Computed values

| compound | space group | case | theory | remark | isotropic hyperfine coupling constant of ¹⁷⁷Hf [MHz] | ¹⁷⁷Hf anisotropic hyperfine parameter b (A∥ = a + 2b) [MHz] |
|---|---|---|---|---|---|---|
| monoclinic HfO2 | P21/c | Ba on Hf's site next to Nb on Hf's site, charge -2, spin 1/2, about C1 symmetry, nucleus: Hf with 7 O at 2.05 to 2.25 Å, 3.49 Å from the atom with the most spin | r2SCAN on HSE06 geometries | hardly checked against measurements for such a metal; the isotropic part lacks core polarization | 6.75 | 0.25 |